Calculated properties

Q: What does DFT (r2SCAN) give for N on Ga's site in wurtzite GaN (P63mc) (net spin 0 μB at charge 0 and 1 μB at charge -1, in a metastable form at charge 0) (remark: such barriers missed their lab check, and real ones can be far lower)?
A: The classical capture barrier from the configuration-coordinate curves (electron capture at charge 0) is 0.00 eV, the Marcus capture barrier (electron capture at charge 0) is 0.00 eV and the Marcus capture barrier (hole capture at charge -1) is 0.54 eV.

Q: What does hybrid DFT (HSE06) give for a substitutional As impurity at the O site in β-Ga2O3 (on O bonded to 3 Ga at 1.91 Å on average, magnetization 0 μB per cell at charge +1 and 1 μB per cell at charge 0, not the lowest-energy form at charge +1) (remark: a lower electronic state was found; one charge is never the lowest (negative U); one vibration describes it poorly; the host also self-traps holes; such barriers missed their lab check, and real ones can be far lower)?
A: The classical capture barrier from the configuration-coordinate curves (hole capture at charge 0) is 0.92 eV.

Q: What does hybrid DFT (HSE06) give for a substitutional Os impurity at the Hf site in m-HfO2 (M_tot = 1 μ_B at q = +3, M_tot = 2 μ_B at q = +2) (remark: the host also self-traps holes; such barriers missed their lab check, and real ones can be far lower)?
A: The classical capture barrier from the configuration-coordinate curves (hole capture at charge +2) is 0.04 eV and the Marcus capture barrier (hole capture at charge +2) is 0.05 eV.

Q: What does hybrid DFT (HSE06) give for a missing O atom complexed with a missing Ga atom in InGaZnO4 (No. 10) (cations ordered, O site, first shell of 2 Ga + 2 Zn with mean distance 2.03 Å, m_tot = 1 μB at q = +2 and 2 μB at q = +1, metastable (not lowest-energy) state at q = +1) (remark: one charge is never the lowest (negative U); one charge would lose its carrier to a band; such barriers missed their lab check, and real ones can be far lower)?
A: The classical capture barrier from the configuration-coordinate curves (hole capture at charge +1) is 0.52 eV.